Calculated properties

When SmAl3(BO3)4 [R32] is calculated with r²SCAN, the crystallographic density Dx is 4.25 g/cm3 and the formation energy with respect to competing phases is -16 meV per atom. When tetragonal K-Ag-Bi compound KAgBi3 [I4mm] is calculated with r²SCAN, the crystallographic density Dx is 7.65 g/cm3, the formation energy with respect to competing phases is 79 meV per atom, the cohesive energy per atom is 2.25 eV per atom and the D(EF) is 0.31 per eV per atom. When KAu(IO3)4 [P1] is calculated with r²SCAN, the crystallographic density Dx is 5.20 g/cm3, the formation energy with respect to competing phases is -8 meV per atom and the cohesive energy per atom is 2.87 eV per atom. When rhombohedral tin antimonide Sn3Sb5 [R-3m] is calculated with r²SCAN, the crystallographic density Dx is 6.69 g/cm3, the formation energy with respect to competing phases is 38 meV per atom, the cohesive energy per atom is 2.79 eV per atom and the D(EF) is 0.26 per eV per atom. When Na2AuGa [P63/mmc] is calculated with r²SCAN, the crystallographic density Dx is 5.91 g/cm3, the formation energy with respect to competing phases is 14 meV per atom, the cohesive energy per atom is 2.39 eV per atom and the D(EF) is 0.44 per eV per atom. We ran r²SCAN+rVV10 on hexagonal chromium gallium nitride Cr2GaN [P6_3/mmc] and found that its crystallographic density Dx is 6.77 g/cm3, its formation energy with respect to competing phases is 31 meV per atom, its cohesive energy per atom is 4.33 eV per atom and its D(EF) is 0.48 per eV per atom. When it is measured, the density is 6.82 g/cm³ (theoretical density from lattice parameters). When LiBeAs [P4/nmm] is calculated with r²SCAN, the crystallographic density Dx is 3.49 g/cm3, the formation energy with respect to competing phases is -121 meV per atom and the cohesive energy per atom is 3.33 eV per atom. In experiments on LiBeAs (P4/nmm), the density is 3.41 g/cm³ (ZrSiS type, single crystal). We ran rev-vdW-DF2 on PbMgSe2 [Pmn21] and found that its crystallographic density Dx is 6.36 g/cm3. We ran r²SCAN+rVV10 on tetragonal Sc2Li2Sb2O [I4/mmm] and found that its crystallographic density Dx is 4.24 g/cm3, its formation energy with respect to competing phases is 117 meV per atom, its cohesive energy per atom is 4.40 eV per atom and its D(EF) is 0.05 per eV per atom. When hexagonal KGeAs [P6_3mc] is calculated with r²SCAN+rVV10, the crystallographic density Dx is 3.86 g/cm3, the formation energy with respect to competing phases is 25 meV per atom and the cohesive energy per atom is 3.09 eV per atom. We ran r²SCAN+rVV10 on orthorhombic Pt-Pb-Bi compound PtPbBi [Fmmm] and found that its crystallographic density Dx is 14.17 g/cm3, its formation energy with respect to competing phases is 109 meV per atom, its cohesive energy per atom is 4.06 eV per atom and its D(EF) is 0.41 per eV per atom. When trigonal Sn3SeI2Br2 [P-3m1] is calculated with r²SCAN+rVV10, the crystallographic density Dx is 5.12 g/cm3, the formation energy with respect to competing phases is 48 meV per atom and the cohesive energy per atom is 2.96 eV per atom. We ran r²SCAN on cubic Na-Mg-Au compound NaMg2Au [Fm-3m] and found that its crystallographic density Dx is 5.74 g/cm3, its formation energy with respect to competing phases is 89 meV per atom, its cohesive energy per atom is 2.28 eV per atom and its D(EF) is 0.34 per eV per atom. We ran r²SCAN on hexagonal Sb3O6B [P6_3/m] and found that its crystallographic density Dx is 3.97 g/cm3, its formation energy with respect to competing phases is 25 meV per atom and its cohesive energy per atom is 4.76 eV per atom. We ran r²SCAN+rVV10 on SrTe3 [Cmcm] and found that its crystallographic density Dx is 5.87 g/cm3, its formation energy with respect to competing phases is 168 meV per atom, its cohesive energy per atom is 3.22 eV per atom and its D(EF) is 0.70 per eV per atom. When FeIr [Pm-3m] is calculated with r²SCAN, the crystallographic density Dx is 15.41 g/cm3, the formation energy with respect to competing phases is -58 meV per atom, the cohesive energy per atom is 6.09 eV per atom and the D(EF) is 0.24 per eV per atom.